Simulation summary

Ta2S5 in No. 65 by PBE -> average DOS within approximately ±0.2 eV of the Fermi level 0.537 states/eV per atom
TaNi3GeSi3 in No. 6 by revPBE -> average DOS within approximately ±0.2 eV of the Fermi level 0.416 states/eV per atom
TaNbCN in No. 156 by rSCAN -> average DOS within approximately ±0.2 eV of the Fermi level 0.388 states/eV per atom, average Fermi velocity 4.674 10⁵ m/s
TiTaSi2 in No. 187, (010) biaxial strain, ε_∥ = -3.6%, ε_⊥ = 0 by PBEsol -> average DOS within approximately ±0.2 eV of the Fermi level 0.462 states/eV per atom, average Fermi velocity 5.944 10⁵ m/s
NbSnS4, 2D form, uniaxial strain of -0.75% in the sheet plane, transverse to the shortest primitive vector by PBE -> average DOS within approximately ±0.2 eV of the Fermi level 0.459 states/eV per atom
ThPt2Ge2 in No. 129, under biaxial strain of +2% in the (001) plane by PBEsol -> average DOS within approximately ±0.2 eV of the Fermi level 0.416 states/eV per atom, mean in-plane stress σ_∥ (positive = tensile) 3.186 GPa
fluorite-type CoSi2 in Fm-3m, +2.25% shear strain between [110] and [001] by PBE -> average DOS within approximately ±0.2 eV of the Fermi level 0.353 states/eV per atom, average Fermi velocity 7.251 10⁵ m/s, strain energy 1.944 meV per atom, τ_shear 2.090 GPa
V3Si in No. 194 by LDA -> average DOS within approximately ±0.2 eV of the Fermi level 1.536 states/eV per atom, maximum local spin moment 0.000 μ_B, spin polarisation near the Fermi level -4.01 %
CoAl in No. 164 by PBEsol -> average DOS within approximately ±0.2 eV of the Fermi level 0.838 states/eV per atom, spin polarisation near the Fermi level -47.49 %, maximum local spin moment 1.818 μ_B
Si3GeTa2 in No. 22 by PBE -> average DOS within approximately ±0.2 eV of the Fermi level 0.616 states/eV per atom
HfVN2F2 in No. 6, sheared by +0.75% between the [100] and [010] axes by PBEsol -> average DOS within approximately ±0.2 eV of the Fermi level 0.421 states/eV per atom, spin polarisation near the Fermi level 99.91 %, maximum local spin moment 0.764 μ_B, strain energy -0.160 meV per atom, τ_shear -0.529 GPa
Ag2I3 in No. 167, at a pressure of 3 GPa by r2SCAN -> average DOS within approximately ±0.2 eV of the Fermi level 0.951 states/eV per atom
diamond-cubic Ge by PBE -> average DOS within approximately ±0.2 eV of the Fermi level 0.011 states/eV per atom
Li3Hg in No. 225 by MS2 -> average DOS within approximately ±0.2 eV of the Fermi level 0.404 states/eV per atom, average Fermi velocity 8.172 10⁵ m/s
GaAl in No. 65 by r2SCAN (remark: doubtful: the k-mesh, or the interpolation on it, may be too coarse) -> average DOS within approximately ±0.2 eV of the Fermi level 0.388 states/eV per atom, average Fermi velocity 15.41 10⁵ m/s
Cs2HgInBr6 in No. 123 by r2SCAN (remark: doubtful) -> average DOS within approximately ±0.2 eV of the Fermi level 0.104 states/eV per atom